Calculated properties

Calculations on the reaction O-H* + TiCp(NMe2)3 → O-Ti(C5H5)(NMe2)2* + HNMe2 (first ligand exchange) on low-cristobalite SiO2(101) carrying 4.9 single (Q³) SiOH groups per 100 Å² (simulation cell of area 1.63 nm²) with HSE06-D3(BJ)//r2SCAN+rVV10 (remark: r2SCAN+rVV10 missed its lab check on barriers; a barrierless path may exist; a higher saddle may lie on the way; the saddle covers only a later part of the step; the saddle covers only part of the step) yield a reverse barrier (from the adsorbed products) of 0.18 eV. With HSE06-D3(BJ)//r2SCAN+rVV10, we obtain for the etch step (*Ge)GeCl3 + Cl(g) → *Ge• + GeCl4(g) (Cl• breaking the last Ge-Ge back bond) on Ge(111) capped by a monolayer of H, one on each topmost Ge (cell area 1.25 nm²) (remark: this method missed its lab check on barriers; a barrierless path may exist; any barrier to the etchant's arrival is left out; its electronic state is in doubt; semilocal DFT tends to lower or remove radicals' barriers; the saddle covers only a later part of the step; the saddle covers only part of the step) a reverse barrier (from the adsorbed products) of 0.09 eV. Calculations on an O vacancy near the interface of SiO2 on Si0.75Ge0.25(001) strained to Si (5.7 Å into the amorphous SiO2 from interface 1, total charge 0, reaction: Si-Si + HF → Si-F + H-Si) with RPBE (remark: one path at one site in one model; not checked against measurements) yield a reverse barrier of 3.09 eV. With r2SCAN+rVV10, we obtain for the etch step (*N)2(*NH)Si(NH2) + HF(g) + HF(g) → (*N)(*NH)SiF(NH2) + *NH + HF(g) (HF breaking the Si-N back bond (to *N), with a second HF as the proton's relay) on beta-Si3N4 (0001) surface bearing 6.0 NH2 and 6.0 NH per nm² (cell area 1.50 nm²) (remark: this method missed its lab check on barriers; a higher saddle may lie on the way; the saddle covers only a later part of the step; the saddle covers only part of the step) a reverse barrier (from an intermediate) of 0.12 eV. Calculations on the etch step F(g) → F (on the site's own Si), with none of the surface's bonds parted (the first reaction of F• near the Si-Si back bond of (*Si)3SiBr) on Si(111) capped by a monolayer of Br, one on each topmost Si (cell area 1.15 nm²) with RPBE//r2SCAN+rVV10 (remark: r2SCAN+rVV10 missed its lab check on barriers; a barrierless path may exist; another bond may react more easily; its electronic state is in doubt; semilocal DFT tends to lower or remove radicals' barriers; the etchant has already bound at the start; the saddle covers only part of the step; the saddle may be that of another motion) yield a reverse barrier of 0.30 eV. Calculations on a regular Si-Si bond near the SiO2/relaxed Si0.25Ge0.75(001) interface (0.7 Å into the Si0.25Ge0.75 from interface 2, total charge 0, reaction: Si-Si + H2O → Si-OH + H-Si) with HISS (remark: one path at one site in one model; the bonds that change differ from those named; not checked against measurements) yield a reverse barrier of 1.74 eV. Calculations on the reaction O-H* + TaCl5 → O-TaCl4* + HCl (first ligand exchange) on amorphous HfO2 with an areal OH density of 6.7 groups/nm² (surface supercell of 1.19 nm²) with HSE06-D3(BJ)//r2SCAN+rVV10 (remark: r2SCAN+rVV10 missed its lab check on barriers; a higher saddle may lie on the way; one patch of a glass that a learned potential made; the saddle covers only a later part of the step; the saddle covers only part of the step; the saddle may be that of another motion) yield a reverse barrier (largest rise from a minimum to a saddle) of 0.82 eV. With r2SCAN+rVV10, we obtain for the reaction Al(CH3)3(g) → Al(CH3)2* + CH3* (dissociative adsorption) at two atoms of one trimer (bare As and bare As) on InAs(111)B-2×2 free of foreign adsorbates (surface supercell of 1.92 nm²) (remark: this method missed its lab check on barriers; other bonds change too) a reverse barrier of 0.06 eV. With r2SCAN, we obtain for an O vacancy near the interfaces of HfO2 over SiO2 on Si(110) (4.8 Å into the amorphous HfO2 from interface 2, the first interface of SiO2 with HfO2, total charge +1, reaction: H in the O vacancy → the vacancy + H on a nearby anion) (remark: one path at one site in one model; the products have a lower arrangement; not checked against measurements) a reverse barrier of 0.16 eV and a reaction energy (final less initial state) of 2.69 eV. Calculations on a Si3≡Si• dangling bond near the HfO2/Si(001) interface (0.7 Å into the Si from interface 2, the lower (001) face of Si against HfO2, total charge 0, reaction: Si-F + H2O → Si-OH + HF) with HSE06 (remark: one path at one site in one model; an end point may not be fully relaxed; more than one step, with one saddle converged; the path dips below its end; not checked against measurements) yield a reverse barrier of 0.47 eV. Calculations on a near-interfacial As-centered dangling bond in Al2O3-on-In0.5Ga0.5As(110) (back-bond atoms: 2 Ga, 1 In) (1.0 Å into the In0.5Ga0.5As from interface 1, the upper (110) face of In0.5Ga0.5As against Al2O3, total charge 0, reaction: As• + NH3 → As-NH2 + H) with HSE06 (remark: one path at one site in one model; the released atom ends up bonded, not free; an end point may not be fully relaxed; more than one step, with one saddle converged; not checked against measurements) yield a reverse barrier of 0.87 eV.